Computed values

| Crystal | Symmetry | Functional | Remark | ΔH_mix relative to Sn3Si2 (Imm2) and Sn3Ge2 (Imm2) [meV per atom] |
|---|---|---|---|---|
| monoclinic Sn6Si3Ge | Cm | N12 | doubtful: it includes the strain energy of another functional's geometry | 3.428 |
| orthorhombic Sn6SiGe3 | Imm2 | N12 | doubtful: it includes the strain energy of another functional's geometry | 1.303 |